[HSE06 ΔSCF on r2SCAN+rVV10 geometries] amorphous InGaZnO4 with 6.9 OH groups/nm², surface Ga atom (bonded to 4 O, and to N of the adsorbate; 0.7 Å below the adsorbate-free surface's top heavy atom) beside intact adsorbed HfCp(NMe2)3, 0.86 nm⁻² coverage (remark: its lab check passed, but had no case like this; one small patch, and a learned potential made the glass; the surface is metastable, as it has a lower form): core-level Ga 2p3/2 binding-energy shift (relative to the substrate's own line) = 0.06 eV